Simulation summary

We ran r²SCAN on a neutral Ni vacancy in NbNiSn (F-43m) (24-atom cell) and found that its density of states within about 0.4 eV of the Fermi level is 0.680 states/eV per atom.

We ran r²SCAN on a neutral Cu vacancy (V_Cu) in Cu2RhTi (#123) (32-atom cell) and found that its density of states within about 0.4 eV of the Fermi level is 0.825 states/eV per atom.

When Ga3Pt2Sc3(10-10) (#189) (18.3 Å film) is calculated with LDA (remark: doubtful: it includes the strain energy of another functional's geometry), the surface energy is 1.83 J/m2.

When Pb3Ru2Sn (#42) is calculated with HSE06, the longitudinal speed of sound in a polycrystal is 3.814 km/s, the transverse speed of sound in a polycrystal is 2.036 km/s and the elastic Debye temperature is 246.1 K.

We ran MACE-MPA-0 (machine-learned potential) on a neutral Sr vacancy (V_Sr) in Al2SrTe4 (#97) (28-atom cell, from the pure elements) and found that its formation energy is 4.22 eV.

When GeO4Si (#20) is calculated with HSE06, the mean distance from Ge to its 4 nearest neighbours is 1.727 Å.

When a neutral Ba-on-Ga antisite (site 2 of 5) in Ba2InGa7 (P-4m2) (30-atom cell) is calculated with MS-PBEl, the density of states within about 0.4 eV of the Fermi level is 0.310 states/eV per atom.

When an In dopant on a Ti site (In_Ti) in Ba2O6TiZr (#225) (1 in 4) is calculated with WC (remark: doubtful), the net spin moment of the cell is 0.281 μB and the largest spin moment on one atom is 0.024 μB.

When Cd5S4Se (#166) is calculated with HSE06, the theoretical band gap is 0.71 eV.

We ran PBEsol on Ag2Cu7(110) (#139) (7.7 Å film) and found that its work function is 4.64 eV.

When AgAlCu2Ni12 (#2) is calculated with EAM (force field), the volume is 11.7 Å³/atom.

We ran HSE12s on the (11-20) surface of TaTi2O6 (P-31m) (7.4 Å film) (remark: doubtful: the run may have ended in a false, metastable or unconverged electronic or spin state) and found that its largest spin moment on one atom is 0.797 μB.

When Ca8Mg2Rh(001) (#12) (6.7 Å film) is calculated with r²SCAN, the work function is 3.04 eV.

When Na3Mn2SbO6 (C2/m) is calculated with vdW-DF2, the theoretical widest gap near the Fermi level is 0.454 eV and the theoretical gap between filled and empty levels is 0.454 eV.

When Rb5ClI4 (Immm) is calculated with r²SCAN, the theoretical smallest direct gap is 4.400 eV.

We ran PBEsol on CoSc5 (#12) and found that its lowest optical phonon at the zone centre (negative if imaginary) is 106.6 cm⁻¹.